compound & functional & remark & reaction energy relative to isolated adsorbed species, without coadsorbate interactions [eV] \\
\hline
the reaction Mo(CO)2* → Mo(CO)* + CO* on Si-terminated tetragonal MoSi2(112) & rev-vdW-DF2 & this method puts whole depositions too far uphill & 1.20 \\